Calculated properties

- AgAl5S8 in P4332: HSE06 cell volume per atom 18.4 Å^3/atom
- TiSn4O10 in P-1: r2SCANh cell volume per atom 11.6 Å^3/atom
- CdLi2SiSe4 in #31: HSE06+D3 cell volume per atom 22.6 Å^3/atom
- Zn24Ni15Ca in #2: r²SCAN cell volume per atom 12.8 Å^3/atom
- YDy3Se6 in #146: r²SCAN cell volume per atom 28.7 Å^3/atom
- NiWB2 in #63: r²SCAN cell volume per atom 9.1 Å^3/atom
- CsPd2AlGe in I4/mmm: r2SCAN+rVV10 cell volume per atom 22.3 Å^3/atom
- HfSc4MgN6 in #12: r²SCAN cell volume per atom 11.3 Å^3/atom
- ZnNi15La47C in #1, spin-paired calculation: r²SCAN cell volume per atom 29.8 Å^3/atom
- Ta6V13WS38 in P-3: r²SCAN cell volume per atom 19.3 Å^3/atom
- AgYF4 in #143: r²SCAN cell volume per atom 12.9 Å^3/atom
- Rb3GdMgHfO6 in C2: r²SCAN cell volume per atom 15.6 Å^3/atom